Simulation summary

r2SCAN meta-GGA run on Cu3Ba2O5 [No. 71] finished: root mean square displacement (RMSD) of Ba along the crystallographic a axis at 298 K = 0.083 Å, square root of the b-axis mean-square displacement of Ba at 298 K = 0.084 Å, rms displacement of Ba along c at 298 K = 0.089 Å, root mean square displacement (RMSD) of Cu along the crystallographic a axis at 298 K = 0.083 Å, square root of the b-axis mean-square displacement of Cu at 298 K = 0.076 Å, rms displacement of Cu along c at 298 K = 0.089 Å
PBEsol with spin–orbit coupling run on CaLa4Te5 [I4/mmm] finished: T_c assuming an effective Coulomb repulsion μ* of 0.10 = 0.23 K, T_c assuming an effective Coulomb repulsion μ* of 0.16 = 0.00 K
r2SCAN meta-GGA run on eta-Ti3N2 finished: Fermi-surface rms of the electron group velocity = 0.31 ×10⁶ m/s, Allen–Dynes logarithmically averaged phonon energy = 36 meV, root-mean-square phonon energy ħω_2 weighted by electron–phonon coupling = 45 meV, Eliashberg function moment 2∫ω α²F(ω) dω = 670 meV², energy below which phonons contribute 50% of the EPC constant λ = 34 meV, maximum phonon energy = 76 meV
r2SCAN meta-GGA run on Be2Si2AsP3 [C2] finished: NLO coefficient d_powder = 18.3 pm/V, maximum second-order NLO coefficient d for co-polarized fundamental and SH waves = 26.5 pm/V, Miller δ = 0.037 pm/V
r2SCAN meta-GGA run on wurtzite zinc selenide [No. 186] finished: direction-averaged coefficient of linear thermal expansion (CLTE) at 300 K = 8.1 10⁻⁶/K, mean CLTE, 300 K to 1000 K = 8.6 10⁻⁶/K, coefficient of thermal expansion at 300 K in the full quasiharmonic approximation = 8.4 10⁻⁶/K, mode-averaged Grüneisen parameter ⟨γ⟩ at T = 300 K = 0.90, rate of pressure rise with temperature at constant volume at 300 K = 1.5 MPa/K, volumetric expansion from zero-point vibrations relative to the static lattice = 0.41 % of volume [measured: ZnSe (sphalerite, F-43m): linear thermal expansion coefficient 7.2 10⁻⁶/K; ZnSe (zincblende, F-43m): Grüneisen parameter 0 (low-temperature limit, from thermal expansion)]
r2SCAN with spin–orbit coupling run on KNdPdO3 [C2/m], holes (remark: The undoped crystal's own electrons and holes change the coefficient by 10 μV/K or more up to 10¹⁸ per cm³ at 600 K and up to 10²⁰ at 900 K, and the second set's often at heavier doping and lower temperature too. Those values, of which some even have their sign reversed, hang on the gap, and on giving electrons and holes the same relaxation time. r2SCAN usually makes a gap too narrow. In the DFT code and without spin-orbit coupling, HSE06 gives these bands a gap of 2.35 eV) finished: thermoelectric power (TEP) at 900 K with doping of 1e+18 per cubic centimetre = -360 μV/K, thermoelectric power (TEP) at 900 K with doping of 1e+19 per cubic centimetre = 77 μV/K, thermoelectric power (TEP) at 900 K with doping of 1e+20 per cubic centimetre = 414 μV/K, thermoelectric power (TEP) at 900 K with doping of 1e+21 per cubic centimetre = 224 μV/K
r2SCAN with spin–orbit coupling run on V3RhO9 [No. 15], electron carriers (remark: The undoped crystal's own electrons and holes change the coefficient by 10 μV/K or more up to 10¹⁹ per cm³ at 900 K, and the second set's often at heavier doping and lower temperature too. Those values hang on the gap, and on giving electrons and holes the same relaxation time. r2SCAN usually makes a gap too narrow. HSE06 gives these bands a gap of 2.19 eV) finished: thermoelectric power (TEP) at 600 K with doping of 1e+18 per cubic centimetre = -656 μV/K, thermoelectric power (TEP) at 600 K with doping of 1e+19 per cubic centimetre = -460 μV/K, thermoelectric power (TEP) at 600 K with doping of 1e+20 per cubic centimetre = -271 μV/K, thermoelectric power (TEP) at 600 K with doping of 1e+21 per cubic centimetre = -120 μV/K
r2SCAN meta-GGA run on AlPdLiF6 [No. 163], at 300 K finished: cubic anharmonic force as a percentage of the harmonic force at classical thermal displacements = 18, 4ph percentage of the scattering rate of heat-carrying modes = 6, coherence contribution to lattice thermal conductivity in percent = 7
r2SCAN meta-GGA run on TaRu3 [P-6m2] finished: Drude plasma frequency in the a direction = 7.0 eV, c-axis plasma frequency = 4.3 eV
r2SCAN meta-GGA run on gallium vanadate [No. 12] finished: phonon free energy F_ph(50 K) = 75 meV atom⁻¹, phonon free energy F_ph(100 K) = 74 meV atom⁻¹, phonon free energy F_ph(200 K) = 67 meV atom⁻¹, phonon free energy F_ph(298 K) = 52 meV atom⁻¹, phonon free energy F_ph(600 K) = -27 meV atom⁻¹, phonon free energy F_ph(1000 K) = -185 meV atom⁻¹
r2SCAN meta-GGA run on Bi2EuO4Cl [No. 123] finished: mean phonon frequency ⟨ω⟩ for Eu atoms = 140 1/cm, mean phonon frequency ⟨ω⟩ for Bi atoms = 112 1/cm, mean phonon frequency ⟨ω⟩ for O atoms = 385 1/cm, mean phonon frequency ⟨ω⟩ for Cl atoms = 115 1/cm
HSE06 with spin–orbit coupling run on GaAl2Sb3 [Cc] finished: Seebeck coefficient α at 900 K without doping = -155 μV/K